Relaxed structures from a DFT study of SiHCl3 adsorbed on Si-terminated NbSi2(10-12) precovered with 16.9 Nb per nm²

They can include metastable forms and reference structures, such as a clean host or a free molecule. Learned potentials proposed many of the starting structures, and made any amorphous part.

A slab (Cl3HNb53Si61), relaxed in rev-vdW-DF2 with the first 45 atoms held:
118
Lattice="14.3393 0 0 -4.658 10.7008 0 0 0 30" pbc="T T F"
Si 10.837 1.617 6
Si 6.56 2.243 6.037
Si -0.275 5.184 6
Si 9.787 5.81 6.037
Si 2.952 8.751 6
Si -1.325 9.377 6.037
Si 13.782 0.504 6.487
Si 2.67 4.071 6.487
Si 5.897 7.638 6.487
Nb 8.364 0.541 6.881
Si 4.105 1.081 6.863
Nb 11.592 4.108 6.881
Si 7.332 4.648 6.863
Nb 0.479 7.674 6.881
Si 10.559 8.215 6.863
Nb 0.284 2.986 7.313
Nb 3.511 6.553 7.313
Nb 6.738 10.12 7.313
Nb 1.702 0.082 7.744
Nb 4.929 3.648 7.744
Nb 8.156 7.215 7.744
Si 9.119 3.031 7.763
Si -1.993 6.598 7.763
Si 1.234 10.165 7.763
Si 12.238 1.901 8.138
Si 1.126 5.468 8.138
Si 4.353 9.035 8.138
Si 6.803 2.023 8.588
Si 2.526 2.649 8.626
Si 10.03 5.59 8.588
Si 5.753 6.216 8.626
Si -1.082 9.157 8.588
Si 8.981 9.783 8.626
Si 9.748 0.911 9.076
Si -1.364 4.478 9.076
Si 1.863 8.045 9.076
Nb 4.331 0.947 9.47
Si 0.071 1.487 9.451
Nb 7.558 4.514 9.47
Si 3.298 5.054 9.451
Nb 10.785 8.081 9.47
Si 6.525 8.621 9.451
Nb 10.589 3.393 9.901
Nb -0.523 6.96 9.901
Nb 2.704 10.526 9.901
Nb 12.015 0.458 10.311
Nb 0.894 4.026 10.333
Nb 4.126 7.605 10.332
Si 5.109 3.44 10.361
Si 8.332 6.991 10.391
Si -2.813 10.547 10.362
Si 8.179 2.315 10.725
Si 11.389 5.877 10.731
Si 0.311 9.439 10.711
Si 1.745 6.578 11.15
Si 2.789 2.43 11.223
Si 12.87 2.992 11.171
Si 9.258 9.542 11.249
Si 4.955 10.138 11.152
Si 6.002 5.992 11.294
Si 5.705 1.28 11.665
Si 8.924 4.851 11.731
Si -2.19 8.376 11.685
Si 10.308 1.895 12.012
Si -0.788 5.468 11.973
Nb 6.759 8.517 12.02
Si 2.466 8.98 11.992
Nb 3.556 4.933 12.055
Nb 0.368 1.355 12.152
Nb 3.369 0.182 12.447
Nb 6.584 3.709 12.505
Nb 9.721 7.338 12.652
Si 12.223 0.341 12.848
Nb 7.995 0.735 12.758
Nb 11.236 4.373 12.813
Nb 0.12 7.907 12.77
Si 1.124 3.908 12.929
Si 4.323 7.296 12.979
Si 3.736 2.826 13.585
Si -4.135 9.83 13.644
Si 12.956 2.796 13.705
Si 2.043 6.565 13.774
Si 7.305 6.708 13.816
Si 5.074 9.969 13.834
Nb 5.699 1.428 14.402
Nb -2.143 8.291 14.384
Nb 10.554 1.751 14.532
Si 8.025 2.549 14.468
Nb 8.921 4.849 14.467
Nb -0.603 5.407 14.47
Si -0.029 9.791 14.522
Nb 2.621 9.057 14.564
Nb 5.313 4.922 14.698
Nb 7.387 9.303 14.706
Si 11.191 5.975 14.795
Nb 2.43 0.655 14.933
Nb 13.421 0.731 15.174
Nb 2.404 4.561 15.171
Nb 0.572 2.848 15.321
Nb 5.268 7.866 15.307
Nb 9.536 7.764 15.541
Nb 8.318 0.419 15.9
Nb 0.576 7.671 15.904
Nb 11.905 3.739 16.014
Nb 4.035 2.529 16.273
H 4.027 4.613 16.343
Nb 3.415 6.653 16.315
Nb 7.417 6.193 16.421
Nb 6.723 3.207 16.577
Nb 9.242 2.94 16.737
Nb 0.896 10.677 16.718
Nb -1.468 9.417 16.755
Si 0.526 5.199 16.931
Nb -1.752 6.573 16.911
Nb 9.959 5.588 17.161
Cl 13.37 2.061 17.358
Cl 5.334 1.97 18.416
Cl 11.282 6.501 19.097

A slab (Cl3HNb53Si61), relaxed in rev-vdW-DF2 with the first 45 atoms held:
118
Lattice="14.3393 0 0 -4.658 10.7008 0 0 0 30" pbc="T T F"
Si 10.837 1.617 6
Si 6.56 2.243 6.037
Si -0.275 5.184 6
Si 9.787 5.81 6.037
Si 2.952 8.751 6
Si -1.325 9.377 6.037
Si 13.782 0.504 6.487
Si 2.67 4.071 6.487
Si 5.897 7.638 6.487
Nb 8.364 0.541 6.881
Si 4.105 1.081 6.863
Nb 11.592 4.108 6.881
Si 7.332 4.648 6.863
Nb 0.479 7.674 6.881
Si 10.559 8.215 6.863
Nb 0.284 2.986 7.313
Nb 3.511 6.553 7.313
Nb 6.738 10.12 7.313
Nb 1.702 0.082 7.744
Nb 4.929 3.648 7.744
Nb 8.156 7.215 7.744
Si 9.119 3.031 7.763
Si -1.993 6.598 7.763
Si 1.234 10.165 7.763
Si 12.238 1.901 8.138
Si 1.126 5.468 8.138
Si 4.353 9.035 8.138
Si 6.803 2.023 8.588
Si 2.526 2.649 8.626
Si 10.03 5.59 8.588
Si 5.753 6.216 8.626
Si -1.082 9.157 8.588
Si 8.981 9.783 8.626
Si 9.748 0.911 9.076
Si -1.364 4.478 9.076
Si 1.863 8.045 9.076
Nb 4.331 0.947 9.47
Si 0.071 1.487 9.451
Nb 7.558 4.514 9.47
Si 3.298 5.054 9.451
Nb 10.785 8.081 9.47
Si 6.525 8.621 9.451
Nb 10.589 3.393 9.901
Nb -0.523 6.96 9.901
Nb 2.704 10.526 9.901
Si -2.815 10.557 10.349
Nb 12.01 0.473 10.359
Si 5.08 3.434 10.358
Nb 0.895 4.034 10.362
Si 8.301 6.995 10.351
Nb 4.125 7.603 10.358
Si 8.199 2.307 10.698
Si 11.411 5.88 10.699
Si 0.31 9.437 10.689
Si 2.779 2.42 11.21
Si 12.846 3.006 11.19
Si 6.005 5.977 11.226
Si 1.744 6.565 11.185
Si 9.228 9.542 11.205
Si 4.973 10.144 11.19
Si 5.726 1.264 11.63
Si 8.953 4.823 11.63
Si -2.189 8.387 11.662
Si 10.327 1.937 12.037
Si -0.792 5.505 12.022
Si 2.44 9.065 12.021
Nb 0.3 1.345 12.115
Nb 3.539 4.91 12.135
Nb 6.772 8.469 12.116
Nb 3.361 0.181 12.43
Nb 6.608 3.724 12.452
Nb 9.769 7.298 12.49
Nb 8.008 0.833 12.801
Nb 11.233 4.417 12.802
Nb 0.104 7.977 12.782
Si 12.112 0.309 12.974
Si 1.011 3.863 12.974
Si 4.256 7.451 12.958
Si 3.811 2.711 13.537
Si 7.1 6.32 13.547
Si -4.122 9.834 13.481
Si 1.78 6.398 13.748
Si 12.895 2.816 13.768
Si 5.062 10.02 13.826
Nb 5.73 1.21 14.295
Nb 8.949 4.769 14.291
Nb -2.2 8.359 14.34
Nb 10.445 1.863 14.577
Nb -0.681 5.439 14.555
Nb 2.54 9.028 14.553
Si -0.135 9.77 14.64
Si 7.786 2.607 14.715
Si 10.971 6.202 14.71
Nb 2.258 0.749 14.836
Nb 5.534 4.346 14.888
Nb 8.821 7.967 15.026
Nb 13.493 0.702 15.1
Nb 2.421 4.305 15.087
Nb 5.688 7.9 15.069
Nb 3.671 6.48 15.45
Nb 0.404 2.876 15.513
Nb 6.819 10.052 15.729
Nb 11.616 3.981 15.923
Nb 0.542 7.612 15.919
Nb 8.337 0.393 16.038
Nb 4.029 2.078 16.283
Nb 7.264 5.698 16.3
Nb -1.846 6.685 16.746
Nb -1.577 9.434 16.778
Nb 1.136 10.323 16.795
Nb 6.448 2.471 16.942
Nb 9.184 3.232 16.864
Nb 9.67 6.016 16.944
Cl 5.262 9.989 17.916
Cl 10.402 2.587 19.073
Si 9.648 0.67 19.626
H 8.169 0.791 19.767
Cl 5.946 10.676 21.319

A slab (Cl3HNb53Si61), relaxed in rev-vdW-DF2 with the first 45 atoms held:
118
Lattice="14.3393 0 0 -4.658 10.7008 0 0 0 30" pbc="T T F"
Si 10.837 1.617 6
Si 6.56 2.243 6.037
Si -0.275 5.184 6
Si 9.787 5.81 6.037
Si 2.952 8.751 6
Si -1.325 9.377 6.037
Si 13.782 0.504 6.487
Si 2.67 4.071 6.487
Si 5.897 7.638 6.487
Nb 8.364 0.541 6.881
Si 4.105 1.081 6.863
Nb 11.592 4.108 6.881
Si 7.332 4.648 6.863
Nb 0.479 7.674 6.881
Si 10.559 8.215 6.863
Nb 0.284 2.986 7.313
Nb 3.511 6.553 7.313
Nb 6.738 10.12 7.313
Nb 1.702 0.082 7.744
Nb 4.929 3.648 7.744
Nb 8.156 7.215 7.744
Si 9.119 3.031 7.763
Si -1.993 6.598 7.763
Si 1.234 10.165 7.763
Si 12.238 1.901 8.138
Si 1.126 5.468 8.138
Si 4.353 9.035 8.138
Si 6.803 2.023 8.588
Si 2.526 2.649 8.626
Si 10.03 5.59 8.588
Si 5.753 6.216 8.626
Si -1.082 9.157 8.588
Si 8.981 9.783 8.626
Si 9.748 0.911 9.076
Si -1.364 4.478 9.076
Si 1.863 8.045 9.076
Nb 4.331 0.947 9.47
Si 0.071 1.487 9.451
Nb 7.558 4.514 9.47
Si 3.298 5.054 9.451
Nb 10.785 8.081 9.47
Si 6.525 8.621 9.451
Nb 10.589 3.393 9.901
Nb -0.523 6.96 9.901
Nb 2.704 10.526 9.901
Si -2.819 10.553 10.348
Nb 12.01 0.47 10.358
Si 5.08 3.434 10.354
Nb 0.896 4.039 10.358
Si 8.302 7 10.357
Nb 4.124 7.603 10.365
Si 8.2 2.308 10.691
Si 11.415 5.88 10.7
Si 0.308 9.438 10.688
Si 2.778 2.422 11.207
Si 12.851 3.011 11.185
Si 6.009 5.982 11.225
Si 1.742 6.57 11.182
Si 9.226 9.53 11.211
Si 4.972 10.136 11.198
Si 5.718 1.271 11.631
Si 8.957 4.827 11.626
Si -2.186 8.383 11.661
Si 10.324 1.937 12.034
Si -0.79 5.507 12.028
Si 2.438 9.067 12.027
Nb 0.298 1.342 12.117
Nb 3.534 4.907 12.121
Nb 6.767 8.473 12.148
Nb 3.356 0.181 12.427
Nb 6.611 3.734 12.438
Nb 9.786 7.287 12.492
Nb 7.997 0.847 12.791
Nb 11.24 4.411 12.797
Nb 0.105 7.976 12.783
Si 12.135 0.316 12.954
Si 1.009 3.872 12.969
Si 4.242 7.436 12.975
Si 3.787 2.714 13.533
Si 7.113 6.303 13.549
Si -4.088 9.827 13.468
Si 12.915 2.837 13.782
Si 1.796 6.416 13.758
Si 4.995 9.979 13.802
Nb 5.703 1.226 14.301
Nb 8.978 4.745 14.289
Nb -2.188 8.357 14.346
Nb 10.442 1.849 14.571
Nb -0.662 5.441 14.563
Nb 2.529 9.024 14.563
Si -0.128 9.768 14.634
Si 7.745 2.636 14.684
Si 10.999 6.186 14.725
Nb 2.28 0.761 14.851
Nb 5.493 4.383 14.86
Nb 8.887 7.897 15.037
Nb 13.575 0.733 15.063
Nb 2.405 4.324 15.089
Nb 5.679 7.852 15.07
Nb 6.919 10.021 15.445
Nb 3.633 6.492 15.543
Nb 0.415 2.915 15.569
Nb 0.534 7.612 15.931
Nb 8.307 0.45 15.973
Nb 11.629 3.961 15.953
Nb 4.005 2.12 16.295
Nb 7.289 5.63 16.286
Nb 9.169 3.164 16.791
Nb -1.855 6.681 16.803
Nb -1.591 9.455 16.762
Nb 1.132 10.354 16.778
Nb 6.436 2.53 16.926
Nb 9.7 5.931 17.017
H 11.549 3.89 19.303
Cl -1.229 6.404 19.353
Cl 9.759 6.204 19.673
Si 11.556 5.172 20.048
Cl 11.721 5.023 22.092

A slab (Cl3HNb53Si61), relaxed in rev-vdW-DF2 with the first 45 atoms held:
118
Lattice="14.3393 0 0 -4.658 10.7008 0 0 0 30" pbc="T T F"
Si 10.837 1.617 6
Si 6.56 2.243 6.037
Si -0.275 5.184 6
Si 9.787 5.81 6.037
Si 2.952 8.751 6
Si -1.325 9.377 6.037
Si 13.782 0.504 6.487
Si 2.67 4.071 6.487
Si 5.897 7.638 6.487
Nb 8.364 0.541 6.881
Si 4.105 1.081 6.863
Nb 11.592 4.108 6.881
Si 7.332 4.648 6.863
Nb 0.479 7.674 6.881
Si 10.559 8.215 6.863
Nb 0.284 2.986 7.313
Nb 3.511 6.553 7.313
Nb 6.738 10.12 7.313
Nb 1.702 0.082 7.744
Nb 4.929 3.648 7.744
Nb 8.156 7.215 7.744
Si 9.119 3.031 7.763
Si -1.993 6.598 7.763
Si 1.234 10.165 7.763
Si 12.238 1.901 8.138
Si 1.126 5.468 8.138
Si 4.353 9.035 8.138
Si 6.803 2.023 8.588
Si 2.526 2.649 8.626
Si 10.03 5.59 8.588
Si 5.753 6.216 8.626
Si -1.082 9.157 8.588
Si 8.981 9.783 8.626
Si 9.748 0.911 9.076
Si -1.364 4.478 9.076
Si 1.863 8.045 9.076
Nb 4.331 0.947 9.47
Si 0.071 1.487 9.451
Nb 7.558 4.514 9.47
Si 3.298 5.054 9.451
Nb 10.785 8.081 9.47
Si 6.525 8.621 9.451
Nb 10.589 3.393 9.901
Nb -0.523 6.96 9.901
Nb 2.704 10.526 9.901
Nb 11.998 0.465 10.341
Si 5.075 3.435 10.342
Nb 0.904 4.047 10.361
Si 8.297 6.993 10.358
Nb 4.122 7.606 10.359
Si -2.802 10.558 10.399
Si 8.204 2.31 10.675
Si 11.424 5.877 10.691
Si 0.308 9.438 10.69
Si 2.75 2.392 11.227
Si 12.877 2.992 11.178
Si 6.012 5.987 11.204
Si 1.729 6.592 11.191
Si 9.219 9.535 11.208
Si 4.972 10.116 11.195
Si 5.743 1.286 11.588
Si 8.959 4.803 11.621
Si -2.185 8.391 11.66
Si 10.316 1.954 12.028
Si -0.781 5.513 12.011
Si 2.436 9.08 12.031
Nb 3.534 4.917 12.092
Nb 0.308 1.3 12.207
Nb 6.773 8.472 12.176
Nb 6.588 3.73 12.431
Nb 3.439 0.187 12.459
Nb 9.785 7.243 12.487
Nb 8.003 0.861 12.781
Nb 11.252 4.401 12.783
Nb 0.102 8.023 12.823
Si 12.146 0.376 12.922
Si 1.068 3.867 12.976
Si 4.207 7.428 12.974
Si 3.816 2.755 13.477
Si 6.992 6.199 13.543
Si 9.667 9.642 13.647
Si 12.949 2.85 13.77
Si 1.837 6.465 13.77
Si 4.911 9.927 13.8
Nb 5.748 1.178 14.206
Nb 8.975 4.704 14.277
Nb -2.306 8.335 14.295
Nb -0.628 5.445 14.517
Nb 10.407 1.813 14.555
Nb 2.52 9.017 14.591
Nb 1.842 0.307 14.727
Si 7.711 2.64 14.72
Si 11.023 6.11 14.724
Si -0.256 9.824 14.764
Nb 5.438 4.34 14.882
Nb 2.484 4.441 15.12
Nb 8.764 7.568 15.058
Nb 5.6 7.76 15.078
Nb 6.99 9.86 15.136
Nb 13.383 0.858 15.316
Nb 0.628 2.848 15.447
Nb 3.544 6.591 15.759
Nb 0.468 7.626 15.93
Nb 8.293 0.465 15.981
Nb 3.84 1.71 16.042
Nb 11.696 3.917 15.975
Nb 7.267 5.489 16.345
Nb 9.126 3.179 16.806
Nb -1.798 6.598 16.767
Nb 1.156 10.357 16.833
Nb 6.311 2.498 16.898
Nb -1.681 9.394 16.889
Nb 9.761 5.916 17.021
Si 1.592 1.103 17.197
Cl 13.056 2.442 17.413
H 4.883 1.32 17.72
Cl -3.272 7.868 18.419
Cl 1.094 0.768 19.225

A slab (Cl3HNb53Si61), relaxed in rev-vdW-DF2 with the first 45 atoms held:
118
Lattice="14.3393 0 0 -4.658 10.7008 0 0 0 30" pbc="T T F"
Si 10.837 1.617 6
Si 6.56 2.243 6.037
Si -0.275 5.184 6
Si 9.787 5.81 6.037
Si 2.952 8.751 6
Si -1.325 9.377 6.037
Si 13.782 0.504 6.487
Si 2.67 4.071 6.487
Si 5.897 7.638 6.487
Nb 8.364 0.541 6.881
Si 4.105 1.081 6.863
Nb 11.592 4.108 6.881
Si 7.332 4.648 6.863
Nb 0.479 7.674 6.881
Si 10.559 8.215 6.863
Nb 0.284 2.986 7.313
Nb 3.511 6.553 7.313
Nb 6.738 10.12 7.313
Nb 1.702 0.082 7.744
Nb 4.929 3.648 7.744
Nb 8.156 7.215 7.744
Si 9.119 3.031 7.763
Si -1.993 6.598 7.763
Si 1.234 10.165 7.763
Si 12.238 1.901 8.138
Si 1.126 5.468 8.138
Si 4.353 9.035 8.138
Si 6.803 2.023 8.588
Si 2.526 2.649 8.626
Si 10.03 5.59 8.588
Si 5.753 6.216 8.626
Si -1.082 9.157 8.588
Si 8.981 9.783 8.626
Si 9.748 0.911 9.076
Si -1.364 4.478 9.076
Si 1.863 8.045 9.076
Nb 4.331 0.947 9.47
Si 0.071 1.487 9.451
Nb 7.558 4.514 9.47
Si 3.298 5.054 9.451
Nb 10.785 8.081 9.47
Si 6.525 8.621 9.451
Nb 10.589 3.393 9.901
Nb -0.523 6.96 9.901
Nb 2.704 10.526 9.901
Si -2.813 10.553 10.343
Nb 12.01 0.472 10.357
Si 5.078 3.432 10.355
Nb 0.897 4.042 10.351
Si 8.301 6.999 10.357
Nb 4.124 7.603 10.367
Si 8.2 2.305 10.694
Si 11.417 5.876 10.706
Si 0.303 9.442 10.693
Si 2.778 2.429 11.212
Si 12.854 3.016 11.177
Si 6.008 5.983 11.223
Si 1.739 6.566 11.181
Si 9.224 9.53 11.215
Si 4.972 10.138 11.199
Si 5.71 1.268 11.646
Si 8.967 4.823 11.622
Si -2.187 8.386 11.66
Si 10.327 1.933 12.038
Si -0.781 5.495 12.025
Si 2.434 9.071 12.026
Nb 0.302 1.347 12.102
Nb 3.537 4.912 12.12
Nb 6.77 8.479 12.15
Nb 3.332 0.188 12.444
Nb 6.613 3.741 12.435
Nb 9.792 7.282 12.488
Nb 7.991 0.845 12.795
Nb 11.254 4.389 12.808
Nb 0.099 7.977 12.782
Si 12.153 0.323 12.952
Si 0.989 3.861 12.969
Si 4.241 7.434 12.977
Si 7.105 6.304 13.547
Si -4.042 9.868 13.46
Si 3.763 2.719 13.553
Si 1.78 6.402 13.744
Si 12.982 2.858 13.827
Si 4.991 9.982 13.803
Nb 5.686 1.236 14.316
Nb 8.975 4.749 14.277
Nb -2.199 8.354 14.341
Nb 10.456 1.853 14.576
Nb -0.663 5.431 14.568
Nb 2.526 9.025 14.559
Si -0.141 9.768 14.626
Si 7.747 2.638 14.672
Si 11.001 6.179 14.699
Nb 5.473 4.396 14.838
Nb 2.317 0.815 14.928
Nb 8.886 7.899 15.008
Nb 13.609 0.74 15.069
Nb 2.338 4.306 15.105
Nb 5.674 7.855 15.07
Nb 6.946 10.019 15.405
Nb 3.618 6.473 15.507
Nb 0.389 2.911 15.803
Nb 11.586 3.979 15.948
Nb 0.54 7.609 15.918
Nb 8.3 0.452 15.969
Nb 7.279 5.63 16.286
Nb 3.949 2.252 16.393
Nb -1.864 6.715 16.745
Nb 9.123 3.186 16.801
Nb -1.601 9.43 16.767
Nb 1.097 10.355 16.762
Nb 6.45 2.544 16.903
Nb 9.686 5.978 16.953
Cl -0.015 2.76 18.358
Cl 3.326 2.196 18.987
Cl 2.037 5.382 19.274
Si 1.659 3.398 19.491
H 1.319 3.097 20.902

A slab (Nb53Si60), relaxed in rev-vdW-DF2 with the first 45 atoms held:
113
Lattice="14.3393 0 0 -4.658 10.7008 0 0 0 30" pbc="T T F"
Si 10.837 1.617 6
Si 6.56 2.243 6.037
Si -0.275 5.184 6
Si 9.787 5.81 6.037
Si 2.952 8.751 6
Si -1.325 9.377 6.037
Si 13.782 0.504 6.487
Si 2.67 4.071 6.487
Si 5.897 7.638 6.487
Nb 8.364 0.541 6.881
Si 4.105 1.081 6.863
Nb 11.592 4.108 6.881
Si 7.332 4.648 6.863
Nb 0.479 7.674 6.881
Si 10.559 8.215 6.863
Nb 0.284 2.986 7.313
Nb 3.511 6.553 7.313
Nb 6.738 10.12 7.313
Nb 1.702 0.082 7.744
Nb 4.929 3.648 7.744
Nb 8.156 7.215 7.744
Si 9.119 3.031 7.763
Si -1.993 6.598 7.763
Si 1.234 10.165 7.763
Si 12.238 1.901 8.138
Si 1.126 5.468 8.138
Si 4.353 9.035 8.138
Si 6.803 2.023 8.588
Si 2.526 2.649 8.626
Si 10.03 5.59 8.588
Si 5.753 6.216 8.626
Si -1.082 9.157 8.588
Si 8.981 9.783 8.626
Si 9.748 0.911 9.076
Si -1.364 4.478 9.076
Si 1.863 8.045 9.076
Nb 4.331 0.947 9.47
Si 0.071 1.487 9.451
Nb 7.558 4.514 9.47
Si 3.298 5.054 9.451
Nb 10.785 8.081 9.47
Si 6.525 8.621 9.451
Nb 10.589 3.393 9.901
Nb -0.523 6.96 9.901
Nb 2.704 10.526 9.901
Si -2.818 10.553 10.348
Nb 12.009 0.471 10.359
Si 5.079 3.433 10.355
Nb 0.896 4.038 10.359
Si 8.3 6.999 10.357
Nb 4.124 7.603 10.366
Si 8.199 2.308 10.691
Si 11.417 5.88 10.697
Si 0.308 9.438 10.69
Si 2.778 2.422 11.208
Si 12.851 3.009 11.184
Si 6.008 5.981 11.222
Si 1.743 6.571 11.183
Si 9.224 9.53 11.209
Si 4.97 10.136 11.2
Si 5.716 1.268 11.632
Si 8.959 4.827 11.622
Si -2.183 8.385 11.662
Si 10.322 1.94 12.038
Si -0.788 5.507 12.025
Si 2.439 9.069 12.028
Nb 0.297 1.341 12.116
Nb 3.533 4.905 12.121
Nb 6.765 8.471 12.146
Nb 3.352 0.181 12.431
Nb 6.611 3.735 12.44
Nb 9.791 7.288 12.487
Nb 7.995 0.852 12.793
Nb 11.24 4.413 12.796
Nb 0.106 7.977 12.786
Si 12.13 0.315 12.954
Si 1.007 3.873 12.97
Si 4.239 7.437 12.975
Si 3.78 2.711 13.538
Si -4.085 9.829 13.467
Si 7.094 6.296 13.551
Si 12.913 2.838 13.782
Si 1.799 6.415 13.757
Si 4.991 9.983 13.803
Nb 5.7 1.222 14.304
Nb 8.967 4.744 14.28
Nb -2.193 8.346 14.345
Nb 10.441 1.849 14.578
Nb -0.666 5.447 14.559
Nb 2.531 9.026 14.565
Si -0.136 9.765 14.643
Si 7.738 2.639 14.695
Si 10.989 6.18 14.71
Nb 2.278 0.749 14.861
Nb 5.484 4.375 14.863
Nb 8.866 7.897 15.012
Nb 13.572 0.732 15.058
Nb 2.399 4.322 15.092
Nb 5.67 7.855 15.071
Nb 3.632 6.49 15.549
Nb 6.913 10.022 15.452
Nb 0.407 2.915 15.571
Nb 11.608 3.972 15.942
Nb 0.539 7.608 15.932
Nb 8.303 0.453 15.976
Nb 4.005 2.11 16.299
Nb 7.273 5.629 16.294
Nb 9.156 3.2 16.799
Nb -1.854 6.687 16.752
Nb -1.576 9.442 16.785
Nb 1.132 10.341 16.787
Nb 6.432 2.522 16.938
Nb 9.684 5.979 16.958
